Q: What does LDA give for Sc₆FeSe₂ in P-62m, hexagonal (remark: doubtful: it includes the strain energy of another functional's geometry)?
A: The formation energy is -0.85 eV per atom.

Task: estimate the revTPSS result for W5Al in C2/m.
Answer: density of states within about 0.4 eV of the Fermi level 0.540 states/eV per atom

Q: What does GGA-PBEsol give for RhPt₂Zn in Cmmm, orthorhombic?
A: The density of states within about 0.4 eV of the Fermi level is 0.747 states/eV per atom.

Q: What does GGA-PBEsol give for ZrHf₂Ta₂Co in I-4m2, tetragonal?
A: The volume is 18.1 Å³ per atom.

Q: What does GGA-PBEsol give for a neutral H interstitial in Si8CGe7 in Cm (32-atom cell)?
A: The largest shift of a host atom is 0.147 Å.

Q: What does GGA-PBEsol give for Pb₂UCoO₆ in Fm-3m, cubic?
A: The formation energy is -1.78 eV per atom.

Q: What does PET-OMat-S (machine-learned potential) give for Y3Co2Zn in P4/mmm?
A: The elastic constant C44 is 28.09 GPa, the Poisson's ratio (Hill average) is 0.320, the longitudinal speed of sound in a polycrystal is 4.141 km/s, the transverse speed of sound in a polycrystal is 2.131 km/s and the elastic Debye temperature is 261.1 K.

Q: What does Stillinger-Weber (force field) give for Cd₆TeS₄Se in Cm, monoclinic?
A: The bulk modulus is 56 GPa.

Q: What does MACE-MPA-0 (machine-learned potential) give for the (110) facet of SnCoGe in F-43m, cubic (film 18.7 angstroms in thickness)?
A: The surface energy is 0.95 J/m².

Q: What does r²SCAN give for a neutral oxygen monovacancy (site 2 of 2) in TiBiAl₂O₆ in R3, rhombohedral (supercell size: 40 atoms)?
A: The mean outward shift of the defect site's first shell of neighbours is 0.123 Å and the largest shift of a host atom is 0.409 Å.

Q: What does r²SCAN give for K₂CuAgHf₂S₆ in Amm2, orthorhombic (remark: doubtful: the cell and its end members may not have kept one structure)?
A: The energy of mixing from KCuHfS3 and KAgHfS3 in the Cmcm structure is 2.849 meV/atom.

Q: What does rMS-RPBEl give for the (100) facet of Hg₂ZnS₃ in Cmc2₁, orthorhombic (film 6.0 angstroms in thickness)?
A: The electron affinity is 3.90 eV.